Computed values

compound & symmetry & system & theory & defect formation energy (no ionic relaxation) [eV] & change in net magnetic moment [μ_B] \\
\hline
ScNi2Si2 & I4/mmm & neutral Ni vacancy, Ni-rich & r²SCAN & 1.77 & 0.0 \\
galena (lead(II) sulfide) & Fm$\bar{3}$m, cubic & neutral Pb vacancy, μ_Pb at the Pb-rich limit & r2SCAN+rVV10 & 2.40 & 0.0 \\
Zn$_{12}$Ag$_{3}$Ti & P4/mmm, tetragonal & neutral Ag vacancy, 1b position, fractional coordinates (0, 0, 0.5), silver-rich conditions & r²SCAN & 0.43 & 0.0 \\
Co2AlSi2 & P-3m1 & neutral Al vacancy, Al-rich & r²SCAN & 2.59 & 0.0 \\
RhAg$_{2}$F$_{6}$ & P4$_{2}$/mnm, tetragonal & neutral Rh vacancy, μ_Rh at the Rh-rich limit & r²SCAN & 8.59 & -1 \\
MgCu$_{2}$O$_{4}$ & I4$_{1}$/a, tetragonal & neutral Mg vacancy, μ_Mg at the Mg-rich limit & r²SCAN & 10.11 & 2 \\
Sr2ScGaO5 & Ima2 & neutral Sc vacancy, Sc-rich & r²SCAN & 14.96 & 1 \\
alpha-Bi$_{2}$O$_{5}$Se & Aem2, orthorhombic & neutral Bi vacancy, 4c position, (x, y, z) = (0.38, 0.25, 0.47), bismuth-rich environment & r2SCAN+rVV10 & 8.56 & 1 \\